Computed values

LAK predicts that a palladium atom occupying a platinum lattice site (site 2 of 4) in Pt₄NiSi₅ (space group P3m1) (1 in every 12 substituted) (remark: doubtful: it includes the strain energy of another functional's geometry) has a ΔE_sub of 0.77 eV. PET-OMat-S (machine-learned potential) predicts that Al₃As₂Bi (space group I-4m2) has a G_VRH of 32.36 GPa and a Young's modulus E in the Hill approximation of 80.96 GPa. r2SCAN meta-GGA predicts that a neutral indium self-interstitial in ScInSi₂O₇ (space group C2) (33-atom simulation cell, with respect to the elemental phases) (remark: doubtful) has an energy of formation of 4.63 eV. PBE+D3(BJ) gives Sn4S4Te3Se (space group P3m1) an atomic volume of 25.9 Å³ per atom.